Within r²SCAN, BaSi7P10 in P1 is found to have a hole effective mass (harmonic mean over directions) of 1.238 m_0.
Sc4ZnCdGa2 in P4/mmm was studied in r²SCAN, where its formation energy from the elements equals -0.5 eV/atom.
Within GFN1-xTB (tight binding), V6C3O in R3 is found to have a bulk modulus K of 158 GPa.
Within MS1, layered perovskite distrontium ruthenate in I4/mmm is found to have a D(E) averaged from about 0.2 eV below to about 0.2 eV above EF of 0.501 states/eV per atom.
In the lab, unstrained BeO (P63mc) shows a band gap of 10.6 eV. Within r²SCAN, beta-beryllium oxide (-3% uniaxial strain along [100], other dimensions held) is found to have a calculated VBM–CBM gap of 8.3 eV.
Within HSE06, Hg3Zn2S2Te3 in Imm2 is found to have a calculated VBM–CBM gap of 0.6 eV.
Within PBEsol, CuAs2O6 in P-1 is found to have a volume of 15 Å³/atom.
PbVS3 in Cmc2_1 was studied in OFR2, where its largest single-site spin moment (m_max) equals 0.958 μB.